Formula, System, Theory, Remark, Adsorption energy (negative if bound) [eV]
"Ta(NMe2)5 adsorbed on bare α-quartz SiO2(0001), closed by siloxane bridges", "adsorbed as the whole molecule, 0.70 per square nanometre", rev-vdW-DF2//r2SCAN+rVV10, not checked against measurements, -0.58